compound, space group, case, method, result, expt.
In2GaPSb2, "Imm2, orthorhombic", -, GGA-PBE, lattice constant a 4.406 Å; unit-cell edge length b 13.34 Å; lattice constant c 6.256 Å; density 5.183 g/cm3; average nearest-neighbor distance 2.600 Å, -
BaSrTa2O6, "Amm2, orthorhombic", -, GGA-PBE, lattice constant a 7.784 Å; unit-cell edge length b 3.193 Å; lattice constant c 11.00 Å; density 8.296 g/cm3; average nearest-neighbor distance 2.183 Å; shortest O–X distance (X in the first shell) 2.018 Å, -
ScNbGe2, "Amm2, orthorhombic", -, GGA-PBEsol, lattice constant a 7.691 Å; unit-cell edge length b 3.746 Å; lattice constant c 4.835 Å; density 6.751 g/cm3; average nearest-neighbor distance 2.678 Å, -
CdMgSSe, "P3m1, trigonal", +0.75% biaxial strain parallel to (0001), GGA-PBE, lattice constant a 4.259 Å; lattice constant c 6.788 Å; density 3.859 g/cm3; average nearest-neighbor distance 2.528 Å; shortest Mg–X distance (X in the first shell) 2.465 Å; largest Mg–ligand distance in the first coordination shell 2.593 Å, -
Ni4Sn3Si, Pm, +3% biaxial strain in the (010) plane, r²SCAN, lattice constant a 5.916 Å; unit-cell edge length b 3.453 Å; lattice constant c 6.185 Å; density 8.134 g/cm3; average nearest-neighbor distance 2.423 Å; shortest Si–X distance (X in the first shell) 2.248 Å, -
Fe2CoCu, "Pmmm, orthorhombic", -, GGA-PBEsol, lattice constant a 2.489 Å; unit-cell edge length b 3.551 Å; lattice constant c 4.965 Å; density 8.860 g/cm3; average nearest-neighbor distance 2.438 Å, -
Ga2SeS, P3m1, -4.5% biaxial strain in the (0001) plane, PBE+D3(BJ), lattice constant a 3.527 Å; lattice constant c 32.12 Å; density 4.808 g/cm3; average nearest-neighbor distance 2.377 Å; shortest S–X distance (X in the first shell) 2.333 Å; largest S–ligand distance in the first coordination shell 2.336 Å, -
Pt5InAs, "P4/mmm, tetragonal", -, GGA-PBE, lattice constant a 4.059 Å; lattice constant c 7.155 Å; density 16.42 g/cm3; average nearest-neighbor distance 2.637 Å; shortest As–X distance (X in the first shell) 2.544 Å; largest As–ligand distance in the first coordination shell 2.544 Å, "a = 3.997, c = 7.055 Å (tetragonal)"
MoReS4, P-6m2, -, rev-vdW-DF2, lattice constant a 3.175 Å; lattice constant c 12.15 Å; density 6.428 g/cm3; average nearest-neighbor distance 2.408 Å; shortest Mo–X distance (X in the first shell) 2.413 Å; largest Mo–ligand distance in the first coordination shell 2.413 Å, -
Hf3ZrCN3, "Pm, monoclinic", +0.8% axial strain in the [100] direction, GGA-PBEsol, lattice constant a 5.471 Å; unit-cell edge length b 3.152 Å; lattice constant c 5.449 Å; density 12.03 g/cm3; average nearest-neighbor distance 2.261 Å; shortest C–X distance (X in the first shell) 2.253 Å, -
Hf2Sn2SeS7, "P1, triclinic", -, GGA-PBEsol, lattice constant a 5.932 Å; unit-cell edge length b 6.367 Å; lattice constant c 6.427 Å; density 6.146 g/cm3; average nearest-neighbor distance 2.547 Å; shortest S–X distance (X in the first shell) 2.505 Å, -
AlSb, "Pmmn, orthorhombic", +1.6% biaxial strain parallel to (100), GGA-PBE, lattice constant a 3.980 Å; unit-cell edge length b 5.775 Å; lattice constant c 4.203 Å; density 5.114 g/cm3; average nearest-neighbor distance 2.884 Å; shortest Al–X distance (X in the first shell) 2.884 Å, "unstrained AlSb (cubic, F-43m): density = 4.26 g/cm³ (298 K)"
Hf2V, "P-3m1, trigonal", -, GGA-PBE, lattice constant a 3.143 Å; lattice constant c 13.80 Å; density 11.47 g/cm3; average nearest-neighbor distance 2.802 Å; shortest Hf–X distance (X in the first shell) 2.847 Å; largest Hf–ligand distance in the first coordination shell 3.188 Å, -
InGaTe2, R-3m, -, GGA-PBEsol, lattice constant a 4.218 Å; lattice constant c 20.88 Å; density 6.809 g/cm3; average nearest-neighbor distance 2.969 Å, -
zinc-blende SiGe, "F-43m, cubic", -1% axial strain in the [111] direction, GGA-PBEsol, lattice constant a 5.545 Å; density 3.924 g/cm3; average nearest-neighbor distance 2.392 Å; shortest Si–X distance (X in the first shell) 2.392 Å; largest Si–ligand distance in the first coordination shell 2.404 Å; average lateral strain 0.177 %, -
ZrMnSn2, "Pmm2, orthorhombic", NSP calculation, GGA-PBEsol, lattice constant a 3.279 Å; unit-cell edge length b 4.290 Å; lattice constant c 5.441 Å; density 8.321 g/cm3; average nearest-neighbor distance 2.797 Å, -